Simulation summary

crystal & symmetry & system & functional & result \\
\hline
Ba2Ni2CuN2 & C2/c & - & DFT-PBEsol & magnetic moment 0.00 μB/atom \\
LiCaAs & P-62m & (11-21) surface & DFT-r2SCAN & surface energy per unit area 0.86 J m⁻² \\